Calculated properties

formula & symmetry & system & theory & remark & result \\
\hline
elemental silicon & #227 & 90° Shockley partials, Burgers vector 1/6⟨112⟩, line along ⟨110⟩, glide plane (111), core structure: glide set, with the single-period reconstruction, dipole array with cores 19 Å apart & HSE06 on r2SCAN geometries & not checked against measurements & E_core + Eel + ESF per unit length of dislocation 0.600 eV/Å \\
germanium & #227 & full 60° dislocation, Burgers vector 1/2⟨110⟩, line along ⟨110⟩, glide plane (111), core structure: glide set, with a 5/7 ring and its core atoms paired along the line, dipole array with cores 20 Å apart & HSE06 on r2SCAN geometries & not checked against measurements; the cell has little or no gap, so it may not be converged & E_core + Eel per unit length of dislocation 0.944 eV/Å \\
SiC & F-43m & perfect screw dislocation, Burgers vector 1/2⟨110⟩, line along ⟨110⟩, lowest core structure found, dipole array with cores 15 Å apart & dielectric-dependent r2SCAN hybrid on r2SCAN geometries & not checked against measurements; a split core, whose energy depends on the cell; the lowest core is split in two, so its energy depends on the cell & E_core + Eel per unit length of dislocation 2.007 eV/Å \\
copper & #225 & edge dislocations with b = 1/2⟨110⟩, dislocation with b = 1/2⟨110⟩ lying along ⟨112⟩ in the (111) slip plane, periodic dipole model, 22 Å between cores & GGA-PBEsol & not checked against measurements & E_core + Eel per unit length of dislocation 0.592 eV/Å; elastic energy prefactor Kb²/(4π) of the dislocation line 0.294 eV/Å; dislocation excess volume per unit length 2.5 Å³/Å \\
carbon & #227 & 30° Shockley partials, Burgers vector 1/6⟨112⟩, line along ⟨110⟩, glide plane (111), core structure: shuffle set, without the glide set's core column, dipole array with cores 12 Å apart & dielectric-dependent r2SCAN hybrid on r2SCAN geometries & not checked against measurements & E_core + Eel + ESF per unit length of dislocation 2.914 eV/Å \\
indium monoarsenide & #216 & vacancy-type Frank partial dislocation, partial with b = 1/3⟨111⟩ bounding a (111) stacking fault, ξ ∥ ⟨110⟩, lowest-energy core of those found, dipole supercell with cores 16 Å apart & HSE06 on r2SCAN geometries & not checked against measurements; the cell has little or no gap, so it may not be converged; a split core, whose energy depends on the cell & total energy per unit length of dislocation line, E_core + Eel + ESF, As/In core average 0.705 eV/Å \\
ZnS & F-43m & Frank partial of interstitial type, Burgers vector 1/3⟨111⟩, line along ⟨110⟩, fault plane (111), lowest core structure found, dipole array with cores 19 Å apart & dielectric-dependent r2SCAN hybrid on r2SCAN geometries & not checked against measurements & total energy per unit length of dislocation line, E_core + Eel + ESF, S/Zn core average 1.088 eV/Å \\
GaSb & F-43m & 90° Shockley partial, Burgers vector 1/6⟨112⟩, line along ⟨110⟩, glide plane (111), core structure: glide set, with the single-period reconstruction, dipole array with cores 21 Å apart & dielectric-dependent r2SCAN hybrid on r2SCAN geometries & not checked against measurements; the cell has little or no gap, so it may not be converged; an electronic state is unsure & total energy per unit length of dislocation line, E_core + Eel + ESF, Ga/Sb core average 0.470 eV/Å \\
indium monophosphide & #216 & 30° Shockley partials, Burgers vector 1/6⟨112⟩, line along ⟨110⟩, glide plane (111), core structure: glide set, with its core atoms paired along the line, dipole array with cores 20 Å apart & dielectric-dependent r2SCAN hybrid on r2SCAN geometries & not checked against measurements & total energy per unit length of dislocation line, E_core + Eel + ESF, In/P core average 0.354 eV/Å \\
aluminium & #225 & perfect a/2⟨110⟩ edge dislocation with a ⟨110⟩ line on {001}, Burgers vector 1/2⟨110⟩, line along ⟨110⟩, glide plane (001), core structure: compact, dipole array with cores 42 Å apart & RPBE on PBEsol geometries & not checked against measurements & E_core + Eel per unit length of dislocation 0.698 eV/Å \\
gallium mononitride & #186 & pure screw threading dislocation with b = [0001], Burgers vector [0001], line along [0001], core structure: double 6 ring, with bonds between like atoms, dipole array with cores 19 Å apart & dielectric-dependent r2SCAN hybrid on r2SCAN geometries & not checked against measurements & E_core + Eel per unit length of dislocation 3.794 eV/Å \\
Ta & Im-3m & 1/2⟨111⟩ 71° mixed dislocation, Burgers vector 1/2⟨111⟩, line along ⟨111⟩, glide plane (110), dipole array with cores 23 Å apart & RPBE on PBEsol geometries & not checked against measurements & E_core + Eel per unit length of dislocation 1.059 eV/Å \\
indium mononitride & #186 & 90° 1/3⟨1-100⟩ partial dislocation on the basal plane, 1/3⟨1-100⟩(0001) slip system, line direction ξ = ⟨11-20⟩, lowest-energy core of those found, dipole supercell with cores 12 Å apart & r²SCAN & not checked against measurements; the cell has little or no gap, so it may not be converged; a split core, whose energy depends on the cell & total energy per unit length of dislocation line, E_core + Eel + ESF, In/N core average 0.758 eV/Å \\
columbium & #229 & pure edge ⟨100⟩ dislocation, b = ⟨100⟩, line direction ⟨011⟩, slip plane (011), periodic dislocation dipole, core separation 21 Å & r2SCAN on PBEsol geometries & not checked against measurements & E_core + Eel per unit length of dislocation 1.168 eV/Å \\
zirconium & #194 & basal ⟨a⟩-type edge dislocation, b = 1/3⟨11-20⟩, line direction ⟨1-100⟩, slip plane (0001), dislocation dipole array with core separation 27 Å & GGA-PBEsol & not checked against measurements & E_core + Eel per unit length of dislocation 0.576 eV/Å; elastic energy prefactor Kb²/(4π) of the dislocation line 0.222 eV/Å; dislocation excess volume per unit length -0.5 Å³/Å \\
aluminium nitride & #186 & edge-type threading dislocation, Burgers vector b = 1/3⟨11-20⟩, ξ ∥ [0001], glide plane (1-100), most stable core structure found, periodic dipole array, core–core distance 16 Å & HSE06 on r2SCAN geometries & not checked against measurements & total dislocation energy per unit length, core plus elastic, averaged over two inequivalent cores 2.675 eV/Å \\